DFT results

According to LDA, SnMoS2Se2 (space group Pm, #6) (at 2 GPa) has a density of states within about 0.2 eV of the Fermi energy of 0.370 states/eV per atom.

According to LDA, LaCuO3 (space group Pm-3m) (at 4 GPa) has a density of states within about 0.2 eV of the Fermi energy of 0.211 states/eV per atom.

According to SOGGA, Ti2Cu3 (space group P4/nmm, #129) (+1.12% shear, axes [100] and [001]) has a density of states within about 0.2 eV of the Fermi energy of 0.484 states/eV per atom, a DOS spin polarization near EF of -5.53 % and a largest local magnetic moment (spin contribution) of 0.242 μB.

According to rSCAN, Zr2GePTe2 (space group P-4m2, #115) (fixed Zr2GeAsTe2 cell) has a density of states within about 0.2 eV of the Fermi energy of 0.301 states/eV per atom.

At the LDA level, Co4Pt5Ni (space group P4/mmm, #123) (at 1.5 GPa) shows a density of states within about 0.2 eV of the Fermi energy of 1.224 states/eV per atom, a DOS spin polarization near EF of -50.77 % and a largest local magnetic moment (spin contribution) of 1.837 μB.

At the PBEsol level, TiTe (space group P-6m2) shows a density of states within about 0.2 eV of the Fermi energy of 0.304 states/eV per atom and a mean Fermi speed of 1.929 10⁵ m/s.

When Fe3Ga (Fm-3m) is measured, the ordered moment is 1.5 μB (for Fe, 298 K, site A). According to AM05, Fe3Ga (space group Immm, #71) has a density of states within about 0.2 eV of the Fermi energy of 0.755 states/eV per atom, a mean Fermi speed of 3.001 10⁵ m/s, a DOS spin polarization near EF of -29.46 % and a largest local magnetic moment (spin contribution) of 2.279 μB.

According to HSE06, Hf5C4N (space group Immm) has a density of states within about 0.2 eV of the Fermi energy of 0.112 states/eV per atom.